Calculated properties

formula, space group, case, expt., functional, remark, result
Ca3Cu2O4Br2, I4/mmm, -, -, HSE06+D3(BJ), -, DOS within ~0.4 eV of E_F 0.111 states/eV per atom
Rb2LiTiCl6, P-3m1, "(10-10) facet, 18.1 Å thick film", -, r²SCAN, -, surface energy per unit area 0.1 J/m2
LaScAs2Te2, Pmn2_1, -, -, HSE06, -, theoretical band-gap energy 0.6 eV
tetragonal zinc phosphide, -, "cobalt dopant on a zinc site (site 2 of 3), 1-in-24 replacement", undoped Zn3P2 (P42/nmc): band gap = 1.5 eV, HSE06, -, theoretical widest band gap in the vicinity of the Fermi level 1.092 eV; theoretical E_LUMO − E_HOMO 1.092 eV; cell spin magnetic moment 3 μ_B; maximum local spin moment 2.430 μ_B
Hf6In5Sb, Cmmm, "cadmium dopant on an indium site (site 2 of 3), 1-in-15 replacement", -, HSE06, -, DOS within ~0.4 eV of E_F 0.480 states/eV per atom
α-cristobalite beryllium fluoride, -, -, -, DSH, -, theoretical widest band gap in the vicinity of the Fermi level 15.72 eV; theoretical E_LUMO − E_HOMO 15.72 eV
MgCdZnSe3, P63mc, -, -, PBEsol, -, electron band mass 0.10 m_0
CdZn2Se3, I-4m2, -, -, SCAN, -, theoretical widest band gap in the vicinity of the Fermi level 1.309 eV; theoretical E_LUMO − E_HOMO 1.309 eV
HfPt2S6, R-3, "freestanding sheet, 3L", -, r2SCAN+D3(BJ)-ATM, -, energy of cleavage 0.3 J/m2
Y4ScAs5, I4/m, "calcium dopant on a scandium site, 1-in-4 replacement", -, r²SCAN, -, length of lattice vector a 9.141 angstrom; c-axis lattice parameter 5.791 angstrom; average bond length at the dopant site (6 nearest neighbors) 2.959 angstrom; ΔV_atom/V_atom 1.197 %
Ag2Au2Sn, Cm, -, -, PBEsol, -, density 13.50 g/cm³; avg. NN distance r_NN 2.865 angstrom; mean nearest-neighbour (NN) distance of silver for a coordination number of 12 2.936 angstrom; mean nearest-neighbour (NN) distance of gold for a coordination number of 12 2.937 angstrom
In2TeSe, P6_3mc, -, -, vdW-DF2, -, formation energy per atom -0.4 eV/atom
AlIn2Se3, P1, "freestanding sheet, 2L", -, HSE06+D3, -, ionisation energy 6.2 eV
CdZn5Te6, Cm, "lithium dopant on a zinc site (site 4 of 5), with 20% lithium", -, r²SCAN, -, length of lattice vector a 22.61 angstrom; cell length b 4.308 angstrom; c-axis lattice parameter 7.313 angstrom; average bond length at the dopant site (4 nearest neighbors) 2.699 angstrom; ΔV_atom/V_atom 0.054 %
AuIn, P6_3/mmc, "lead dopant on an indium site, 1-in-16 replacement", -, r²SCAN, -, length of lattice vector a 4.296 angstrom; c-axis lattice parameter 5.637 angstrom; average bond length at the dopant site (6 nearest neighbors) 2.927 angstrom; ΔV_atom/V_atom 0.710 %
MgNbIrNi, F-43m, "Ag substituting for Ir, 1 in 8", -, AM05, doubtful: it includes the strain energy of another functional's geometry, substitutional energy 1.6 eV